Simulation summary

r²SCAN predicts that Sr₂RhPt (Amm2) has an average Bader volume of Sr of 21.4 Å3, an average Bader volume of Rh of 32.8 Å3 and an average Bader volume of Pt of 35.4 Å3.
r²SCAN gives Sr₂BeZrS₅ (Cmc2₁) an average Bader volume of Sr of 18.3 Å3, an average Bader volume of Be of 2.2 Å3, an average Bader volume of Zr of 12.5 Å3 and an average Bader volume of S of 29.8 Å3.
r²SCAN+U gives RbNaNpCl₆ (P3̄1c) an average Bader volume of Rb of 29.6 Å3, an average Bader volume of Na of 9.3 Å3, an average Bader volume of Np of 18.4 Å3 and an average Bader volume of Cl of 36.7 Å3.
r²SCAN predicts that K₂Ca₂Si₂O₇ (P3̄1m) has an average Bader volume of K of 17.5 Å3, an average Bader volume of Ca of 11.5 Å3, an average Bader volume of Si of 2.9 Å3 and an average Bader volume of O of 15.8 Å3.
r²SCAN predicts that AuSb₂As (Pmm2) has an average Bader volume of Au of 24.6 Å3, an average Bader volume of Sb of 23.9 Å3 and an average Bader volume of As of 23.5 Å3.
r²SCAN gives SnWO4 (Cmmm) an average Bader volume of Sn of 9.7 Å3, an average Bader volume of W of 10.8 Å3 and an average Bader volume of O of 12.5 Å3.
r²SCAN gives Fe₂Ge₃ (Pcca) an average Bader volume of Fe of 11.6 Å3 and an average Bader volume of Ge of 15.6 Å3.
r²SCAN+rVV10 predicts that Ag₂ZnI₄ (Pmn2₁) has an average Bader volume of Ag of 25.0 Å3, an average Bader volume of Zn of 15.5 Å3 and an average Bader volume of I of 44.3 Å3.
r²SCAN gives MnNi12In3 (P4/mmm) an average Bader volume of Mn of 10.2 Å3, an average Bader volume of Ni of 12.0 Å3 and an average Bader volume of In of 14.0 Å3.
r²SCAN gives Sr₂AlSbS₅ (Cmc2₁) an average Bader volume of Sr of 18.7 Å3, an average Bader volume of Al of 5.3 Å3, an average Bader volume of Sb of 21.3 Å3 and an average Bader volume of S of 30.7 Å3.
r²SCAN predicts that TlMnSe2 (R-3m) has an average Bader volume of Tl of 28.0 Å3, an average Bader volume of Mn of 11.7 Å3 and an average Bader volume of Se of 27.9 Å3.
r²SCAN predicts that Ca₂Ag₃Zn₅ (P4̄m2) has an average Bader volume of Ca of 14.6 Å3, an average Bader volume of Ag of 24.4 Å3 and an average Bader volume of Zn of 18.9 Å3.
r²SCAN predicts that Ca₂Ag₂Al (C2/m) has an average Bader volume of Ca of 16.0 Å3, an average Bader volume of Ag of 36.0 Å3 and an average Bader volume of Al of 18.8 Å3.
r²SCAN gives Ba₃ScNb₂O₉ (P3̄m1) an average Bader volume of Ba of 21.6 Å3, an average Bader volume of Sc of 8.4 Å3, an average Bader volume of Nb of 9.3 Å3 and an average Bader volume of O of 13.0 Å3.
r²SCAN gives Zr₆TaIn₅ (Cmmm) an average Bader volume of Zr of 18.0 Å3, an average Bader volume of Ta of 24.6 Å3 and an average Bader volume of In of 25.7 Å3.
r²SCAN gives Pd₄SnB (Cmc2₁) an average Bader volume of Pd of 17.0 Å3, an average Bader volume of Sn of 17.2 Å3 and an average Bader volume of B of 6.4 Å3.
r²SCAN+rVV10 predicts that Ba₂CaPd₃Bi₄ (P4̄m2) has an average Bader volume of Ba of 28.4 Å3, an average Bader volume of Ca of 14.8 Å3, an average Bader volume of Pd of 25.7 Å3 and an average Bader volume of Bi of 33.4 Å3.
r²SCAN gives Hf₂V₂GeSi (P4mm) an average Bader volume of Hf of 15.2 Å3, an average Bader volume of V of 12.0 Å3, an average Bader volume of Ge of 21.4 Å3 and an average Bader volume of Si of 20.8 Å3.
r²SCAN predicts that Ag₂AuZn₆ (C2/m) has an average Bader volume of Ag of 19.1 Å3, an average Bader volume of Au of 21.5 Å3 and an average Bader volume of Zn of 14.5 Å3.
r²SCAN+U gives Li₃NiOF₃ (P4/mmm) an average Bader volume of Li of 2.8 Å3, an average Bader volume of Ni of 8.5 Å3, an average Bader volume of O of 11.7 Å3 and an average Bader volume of F of 13.0 Å3.
r²SCAN+rVV10 gives TiV₂Se₆ (C2/m) an average Bader volume of Ti of 9.3 Å3, an average Bader volume of V of 9.8 Å3 and an average Bader volume of Se of 27.4 Å3.
r²SCAN predicts that Sc₆Co₂Sb (Immm) has an average Bader volume of Sc of 15.0 Å3, an average Bader volume of Co of 26.1 Å3 and an average Bader volume of Sb of 39.6 Å3.
r²SCAN+rVV10 gives FrAg₃S₂ (P3̄m1) an average Bader volume of Fr of 42.3 Å3, an average Bader volume of Ag of 26.3 Å3 and an average Bader volume of S of 29.2 Å3.
r²SCAN gives Sr₂Au₁₂Zn₅ (R3̄m) an average Bader volume of Sr of 18.5 Å3, an average Bader volume of Au of 21.5 Å3 and an average Bader volume of Zn of 12.8 Å3.
r²SCAN+U predicts that LiVSi₂O₆ (P2₁/c) has an average Bader volume of Li of 3.3 Å3, an average Bader volume of V of 7.9 Å3, an average Bader volume of Si of 2.7 Å3 and an average Bader volume of O of 14.4 Å3.
r²SCAN predicts that Pb₃TeO₄I₂ (Amm2) has an average Bader volume of Pb of 23.1 Å3, an average Bader volume of Te of 18.8 Å3, an average Bader volume of I of 41.8 Å3 and an average Bader volume of O of 14.0 Å3.
r²SCAN+rVV10 predicts that SrCu₂SnSe₄ (I222) has an average Bader volume of Sr of 20.1 Å3, an average Bader volume of Cu of 16.5 Å3, an average Bader volume of Sn of 19.2 Å3 and an average Bader volume of Se of 31.7 Å3.
r²SCAN+rVV10 gives La₅SbTe₄ (I4/mmm) an average Bader volume of La of 24.7 Å3, an average Bader volume of Sb of 44.2 Å3 and an average Bader volume of Te of 42.9 Å3.
r²SCAN gives AgSbSiO5 (Pnna) an average Bader volume of Ag of 23.4 Å3, an average Bader volume of Sb of 8.5 Å3, an average Bader volume of Si of 2.8 Å3 and an average Bader volume of O of 14.6 Å3.
r²SCAN gives Mg₆ZnGa₅ (Cmmm) an average Bader volume of Mg of 6.7 Å3, an average Bader volume of Zn of 26.7 Å3 and an average Bader volume of Ga of 30.4 Å3.
r²SCAN gives La₆Ag₂Al (Immm) an average Bader volume of La of 31.0 Å3, an average Bader volume of Ag of 30.4 Å3 and an average Bader volume of Al of 37.7 Å3.
r²SCAN+U predicts that BiFeIrO₆ (P3̄1c) has an average Bader volume of Bi of 14.0 Å3, an average Bader volume of Fe of 8.4 Å3, an average Bader volume of Ir of 11.4 Å3 and an average Bader volume of O of 11.8 Å3.